DFT results

α-quartz SiO2 [P3221], Ge on Si's site next to interstitial H, charge +1; r2SCAN (remark: such values missed their lab check); initial-state O 1s binding-energy shift from the perfect crystal (one atom 0.9 Å from the defect's centre): 3.63 eV; initial-state O 1s binding-energy shift from the perfect crystal (one atom 1.9 Å from the defect's centre): 1.56 eV; initial-state O 1s binding-energy shift from the perfect crystal (one atom 2.4 Å from the defect's centre): 1.52 eV; initial-state O 1s binding-energy shift from the perfect crystal (one atom 2.6 Å from the defect's centre): 1.55 eV; initial-state O 1s binding-energy shift from the perfect crystal (one atom 2.9 Å from the defect's centre): 1.33 eV; initial-state O 1s binding-energy shift from the perfect crystal (one atom 3.2 Å from the defect's centre): 1.20 eV